Computed values

mBEEF predicts that Pb6S5Se (space group C2/m, No. 12) (-0.8% uniaxial strain parallel to [100]) has a calculated minimum direct energy gap of 0.812 eV.

hybrid DFT (HSE06) gives Zr3Ba4O10 (space group I4/mmm, No. 139) a calculated minimum direct energy gap of 4.896 eV.

Hartree-Fock gives stibnite Sb2S3 (space group Pnma) (+1.5% biaxial strain in the (100) plane) a calculated minimum direct energy gap of 6.897 eV. Experimentally, unstrained Sb2S3 (Pnma) has a smallest direct gap of 1.72 eV (single crystal, direct, optical absorption).

DFT (r2SCAN) gives SnPb7Se8 (space group Fm-3m, No. 225) ((001) plane strained biaxially by +0.5%) a calculated minimum direct energy gap of 0.243 eV.

DFT (r2SCAN) gives BaSiS3 (space group C2/m, No. 12) (in the BaSiSe3 lattice) a calculated minimum direct energy gap of 3.537 eV.

DFT (r2SCAN) predicts that Al2O3 (space group C2/m) has a calculated minimum direct energy gap of 5.558 eV. Experiment gives Al2O3 (α, R-3c) a band gap of 8.7 eV (single crystal).

rev-vdW-DF2 predicts that Sn2SeTe (space group Cm, No. 8) (+1% strain along [100], no Poisson relaxation) has a calculated minimum direct energy gap of 0.657 eV.

DFT (r2SCAN) predicts that Al2GaIn3As6 (space group Cm, No. 8) ((001) plane strained biaxially by -1.2%) has a calculated minimum direct energy gap of 0.881 eV.

hybrid DFT (HSE06) predicts that Ga2Al2BaO7 (space group P63/m, No. 176) (at 1.5 gigapascals) has a calculated minimum direct energy gap of 5.886 eV and a mh* (harmonic average over directions) of 2.163 m₀.

OFR2 predicts that Al7P2Bi3Sb2 (space group Cm, No. 8) has a calculated minimum direct energy gap of 0.315 eV.

hybrid DFT (HSE06) predicts that Y3Ga4N7 (space group R3m, No. 160) has a calculated minimum direct energy gap of 2.335 eV.

hybrid DFT (HSE06) predicts that ZnCu2GeS2Te2 (space group C2, No. 5) ((001) plane strained biaxially by -1.2%) has a calculated minimum direct energy gap of 1.098 eV, an E(ε) − E(0) of 2.087 meV per atom and a mean in-plane stress σ∥ (positive = tensile) of -1.232 GPa.